Ru2TeSe3 (P21) by PBE0 (remark: doubtful: it includes the strain energy of another functional's geometry) → alloy formation enthalpy from the Pa-3 parent compounds RuTe2 and RuSe2 32.96 meV/atom